Calculated properties

At the HSE06@PBE level, a sheet of SnSb2Te4 (two layers, parallel, Te over Sb) shows an ionization energy of 4.74 eV.